Computed values

A (10-14) slab of ZnMn3O7 (space group R-3, no. 148) (top layer half a plane of O, then O, half a plane of Zn, Mn, half a plane of O and Mn) was studied in r2SCAN+U, where its filled surface states above valence top equals 0.28 eV, its empty surface states below conduction bottom equals 0.62 eV and its tensile surface stress averaged over directions equals -0.2 N/m.
The (010) surface of Pr(SO4)Cl (space group P21/c) (ending in Pr over O) was studied in r2SCAN (remark: 4f levels left out), where its filled surface states above valence top equals 0.15 eV, its empty surface states below conduction bottom equals 0.14 eV and its tensile surface stress averaged over directions equals -1.2 N/m.